{"formula": "Co65Ti35 with an amorphous structure", "case": "melt-and-quench model, FM starting guess for the moments", "xc": "PBEsol", "remark": "a learned potential made the glass", "mean magnitude of the local magnetic moments [Bohr magnetons]": 0.30, "largest magnitude of a site magnetic moment [Bohr magnetons]": 1.36}
{"formula": "Al3Ru2", "sg": "I4/mmm", "case": "chemical (antisite) disorder, LRO parameter η = 0.75 (η = 1 perfectly ordered, η = 0 random), spins initialized parallel", "xc": "r²SCAN on PBEsol geometries", "remark": "some moments ended antiparallel, which may not be the lowest order; this functional tends to overestimate metals' moments; relaxed without spin", "average local moment magnitude [Bohr magnetons]": 0.03, "maximum magnitude of the on-site magnetic moment [Bohr magnetons]": 1.59}